Computed values

tetragonal MgAu₂SnTe₄ in I4̄, tetragonal by PET-MAD-S 1.6 (machine-learned potential) -> ΔH_f -0.3 eV atom⁻¹
tetragonal zinc diphosphide (ZnP₂) in I4₁22, tetragonal by DFT (r2SCAN) -> ΔH_f -0.2 eV atom⁻¹; vs experiment: ZnP2 (tetragonal, P41212): formation enthalpy = -101.7 kJ/mol, or -0.3513 eV/atom (298 K)
rhombohedral tetraarsenic triselenide (As₄Se₃) in R3̄m, rhombohedral by rVV10 -> ΔH_f -0.1 eV atom⁻¹
cubic Ca₂HgPb in Fm3̄m, cubic by DFT-LDA -> ΔH_f -0.7 eV atom⁻¹
tetragonal Zr₂N₂S in I4/mmm, tetragonal by DFT (PBEsol) -> ΔH_f -1.6 eV atom⁻¹
NbRhCo4 in F-43m by MACE-MPA-0 (machine-learned potential) -> ΔH_f -0.2 eV atom⁻¹
Cu3InSb2 in I4/mmm by TM -> ΔH_f 0.2 eV atom⁻¹
rhombohedral Sn₂GeSi in R3m, rhombohedral by optB86b-vdW (remark: doubtful: it includes the strain energy of another functional's geometry) -> ΔH_f 0.1 eV atom⁻¹